Simulation summary

| Crystal | Case | Method | Remark | Result |
|---|---|---|---|---|
| Sb2Te3 | recoiling Sb atom, tetradymite structure, bonded to 6 Te, 140-atom cell at 0 K, at r2SCAN+rVV10's lattice, kicked about 3° off [0001], 53° from pointing at a bonded neighbour, on a line that passes 2.2 Å from the Te atom 4.8 Å ahead, one trajectory after a recoil of 4.38 eV | r2SCAN molecular dynamics | - | ΔE_pot at 8.04 fs (relative to the pristine crystal) 0.09 eV; ΔE_pot at 11.76 fs (relative to the pristine crystal) 0.20 eV; ΔE_pot at 16.13 fs (relative to the pristine crystal) 0.37 eV; ΔE_pot at 25.19 fs (relative to the pristine crystal) 0.84 eV; ΔE_pot at 35.01 fs (relative to the pristine crystal) 1.40 eV; ΔE_pot at 52.52 fs (relative to the pristine crystal) 1.95 eV |
| the gas-phase oxidative addition Ir(CH2CHCH2)(CO)3 + CH3CH2I → Ir(CH2CHCH2)(C2H5)I(CO)3 | - | transition-state theory with Eckart tunneling on PW6B95-D3(BJ)//ωB97X-D3(BJ) | the same calculation in ωB97M-V missed its lab check on rates; may be far slower at low pressure; backside and radical paths weren't searched | log10 k_HPL at 100 °C (k in cm³/molecule/s) -37.3; log10 k_HPL at 200 °C (k in cm³/molecule/s) -32.6; log10 k_HPL at 300 °C (k in cm³/molecule/s) -29.5; log10 k_HPL at 400 °C (k in cm³/molecule/s) -27.3 |
| clean Si(001)-2×1 | band of the bend of GeH bonded to Ge and two Si (2 modes per cell) at the reacting site after the step Ge2H6(g) → Ge2H5* + H* (at the two atoms of one dimer (bare Ge and bare Ge)), 2.4 nm² cell | PBEsol | the product may have lower forms | ω_harm (intensity-weighted mean) 533 cm^-1 |
| the intermediate in the aqueous cleavage of the Si-O bond of SiH2(SiH3)-OH (a cluster model of silicon) by water (helped by H3PO4) | 3 further explicit waters, etchant at 1 mol/L, associative path; at this point: adduct | B3LYP-D4/C-PCM | - | distance between the central Si and the leaving O 1.900 Å |
| reaction ScCp3* → Sc(cyclo[CCHCHCHCH])Cp2* + H* on Al/Sc-terminated Al3Sc(111) precovered with 6.9 H per nm² | surface cell area 2.03 nm² | harmonic transition-state theory on r2SCAN+rVV10//rev-vdW-DF2 | the same calculation in rev-vdW-DF2 missed its lab check on clean surfaces' barriers; the surface itself rearranges; the search may have missed a lower arrangement of the layer; any barrier to entering the layer is left out; only an estimate, as no saddle converged; may be too fast, as any rise to the separated fragments isn't counted | log₁₀ of the reaction probability per gas-surface collision at 300 °C, without blocking by the layer -2.2 |
| reactant complex of the gas-phase protolysis Pt(CH3)Cp(OH)2 + H2O → PtCp(OH)3 + CH4 | spin multiplicity 1 | PBE0-D3(BJ)//ωB97X-D3(BJ) | not checked against measurements | ΔH_298 with respect to the isolated reactants -46.8 kJ mol⁻¹ |
| 2H-stacked MoTe₂ (P63/mmc) in which antimony substitutes for 2.08% of the tellurium atoms (impurity density 5.4×10²⁰ cm⁻³) | layered bulk, periodic dopants (q = 0), undoped r2SCAN+rVV10 cell, w/o SOC | r2SCAN on r2SCAN+rVV10 geometries | not checked against measurements; the sampled k-points may miss some valleys | penetration of the Fermi level into the valence band 0.094 eV; ε_c − ε_F 0.919 eV |
| SiO₂/Si(110) stack | Si atom (bonded to 3 Si at 2.35 to 2.41 Å; 2.1 Å from the defect's centre; 8.7 Å into the Si from the interface) at a Si vacancy (charge -1; spin moment 1 μB; 8.6 Å into the Si from the interface) in a stack | HSE06 | one small model of the interface | q_IAO(Si) in the ground state -0.18 e |